Computed values

Task: estimate the r2SCAN result for NbPd8 (I4/mmm, tetragonal).
Answer: reflectance (450 nm) 66 %, reflectance (550 nm) 64 %, reflectance (633 nm) 63 % and reflectance (650 nm) 64 %

Q: What does r2SCAN give for ZnInGa2 (P2_1/m, monoclinic)?
A: The absorption of a small sphere in water (400 to 700 nm) is 4.0 μm²/μm³ and the absorption of a small sphere in water (700 to 1350 nm) is 1.3 μm²/μm³.

Task: estimate the r²SCAN+rVV10 result for Ca5Mg3Cl16 (Cm, monoclinic).
Answer: mean Bader charge (Ca) 1.59 e, mean Bader charge (Mg) 1.74 e and mean Bader charge (Cl) -0.82 e

Task: estimate the r²SCAN with spin–orbit coupling result for Na2Pd(SeO4)2 (P-1, triclinic).
Answer: valence spin splitting 0.00 meV, valence spin splitting coefficient α 0.00 eV Å, conduction spin splitting 0.00 meV and conduction spin splitting coefficient α 0.00 eV Å